r2SCAN meta-GGA run on Mn-Fe-Pt-Ni compound MnFe₂PtNi₁₂ (space group I4/mmm), neutral iron-site vacancy (V_{Fe}), 32-atom cell, chemical potentials of the pure elements finished: formation enthalpy = 2.2 eV
BEEF-vdW run on vanadium molybdenum tantalum sulfide VMo₂TaS₈ (space group Pmm2), neutral molybdenum-site vacancy (v_{Mo}) (site 1 of 2), 24-atom cell, chemical potentials of the pure elements (remark: doubtful: it includes the strain energy of another functional's geometry) finished: formation enthalpy = 4.8 eV
r2SCAN meta-GGA run on eta-Fe₅Si₃, aluminum-for-iron substitution (Al_{Fe}) (15-fold site), site fraction 1/20 finished: N(E) within ~0.4 eV of EF = 0.623 states/eV per atom, spin polarisation in the vicinity of the Fermi level = -55.39 %, largest local spin magnetic moment μ_spin = 2.311 μB
SevenNet-l3i5 (machine-learned potential) run on BaSrLa2Al4O12 (space group I4/mmm) finished: cell volume per atom = 12 Å³/atom
r2SCAN+SOC run on WMoIrAg (space group Pmm2), (010) surface, 20.2 Å film finished: work function = 4.9 eV
N12 run on platinum aluminum germanide Pt₇AlGe₂ (space group I4/mmm), (100) face, slab thickness = 7.9 Å finished: work function = 4.8 eV
r2SCAN+D3(BJ)-ATM run on NbSiC₂(100) (space group Pmn2₁), slab thickness = 4.8 Å finished: N(E) within ~0.2 eV of EF = 0.210 states/eV per atom
r2SCAN+D3(BJ)-ATM run on skippenite (Bi2Se2Te) (space group R-3m), O substituting for Se, 1 in 14 (remark: doubtful: it includes the strain energy of another functional's geometry) finished: energy of substitution = -0.5 eV
r2SCAN+D3(BJ) run on strontium platinum arsenide SrPt₄As₆ (space group C2/c), tin-for-arsenic substitution (Sn_{As}) (site 2 of 3), site fraction 1/24 finished: energy of substitution = 1.2 eV
r2SCAN+rVV10 run on Ta-Co compound TaCo₅ (space group Cmmm) finished: N(E) within ~0.2 eV of EF = 0.623 states/eV per atom, spin polarisation in the vicinity of the Fermi level = -62.66 %, largest local spin magnetic moment μ_spin = 1.743 μB
DFT (PBEsol) run on Ti-In-Bi compound Ti₆InBi (space group Amm2), neutral titanium on the indium site (Ti_{In}), 32-atom cell, chemical potentials of the pure elements finished: formation enthalpy = 0.9 eV
DFT (PBEsol) run on W-Cr compound W₃Cr₂ (space group P4/mmm), (101) face, slab thickness = 11.9 Å finished: surface formation energy = 3.9 J/m2
SevenNet-l3i5 (machine-learned potential) run on iron nitride Fe₃N₂ (space group Pnma) finished: modulus of rigidity (Hill average) = 50.78 GPa, Hill Young's modulus EH = 139.9 GPa, VRH Poisson's ratio = 0.378, vL (polycrystal) = 5.938 km s⁻¹, transverse elastic wave velocity in the polycrystal = 2.634 km s⁻¹, Debye temperature derived from elastic moduli = 427.5 K
r2SCAN+rVV10 run on B₂NAs (space group C2), 2D slab, layer number N = 1 finished: calculated band-gap energy = 1.5 eV
r2SCAN meta-GGA run on L12 Pt₃Sn, aluminum-for-platinum substitution (Al_{Pt}), site fraction 1/24 finished: energy of substitution = -0.5 eV
SCAN run on Ga₅AlP₂Sb₄ (space group P1), neutral gallium-site vacancy (V_{Ga}) (site 1 of 3), 24-atom host supercell finished: calculated maximum gap around the Fermi energy = 0.355 eV, calculated gap between the highest occupied and lowest unoccupied levels = 0.000 eV
r2SCAN meta-GGA run on palladium tin antimonide Pd₂Sn₄Sb (space group R-3m) finished: N(E) within ~0.4 eV of EF = 0.425 states/eV per atom
N12 run on Mg-Cu-Zn compound MgCu₃Zn₉ (space group P-1), neutral magnesium on the zinc site (Mg_{Zn}) (14-fold site), 26-atom host supercell finished: N(E) within ~0.4 eV of EF = 0.284 states/eV per atom
r2SCAN meta-GGA run on Ti-Co-Zn compound Ti₂CoZn (space group P4/mmm), gold-for-zinc substitution (Au_{Zn}), site fraction 1/8 finished: N(E) within ~0.4 eV of EF = 0.800 states/eV per atom, spin polarisation in the vicinity of the Fermi level = 35.76 %, total magnetization of the cell = 7.179 μB, largest local spin magnetic moment μ_spin = 1.564 μB
r2SCAN+SOC run on barium copper manganese selenide BaCuMnSe₃ (space group Cmcm) finished: magnetic moment per atom = 0.7 μB/atom
DFT (PBEsol) run on Ni-Zn compound Ni₇Zn₃ (space group C2/m) finished: cell volume per atom = 11 Å³/atom
DFT (PBEsol) run on palladium bismuth manganese oxide PdBi₂MnO₆ (space group R3), iron-for-manganese substitution (Fe_{Mn}), site fraction 1/4 (remark: not the ground state; doubtful) finished: total magnetization of the cell = 5.011 μB
GW (G0W0@PBE) run on chalcopyrite copper gallium disulfide (space group I-42d), antimony-for-copper substitution (Sb_{Cu}), site fraction 1/8 finished: calculated maximum gap around the Fermi energy = 1.512 eV, calculated gap between the highest occupied and lowest unoccupied levels = 1.512 eV; vs observed: undoped CuGaS2 (chalcopyrite, I-42d): band gap 2.54 eV (single crystal, 10 K, A-exciton series limit, E parallel c, exciton reflectivity spectra)
r2SCAN meta-GGA run on Ca3Mg8La (space group R3m), neutral Ca interstitial, 48-atom cell, from the pure elements (remark: doubtful) finished: formation enthalpy = 2.4 eV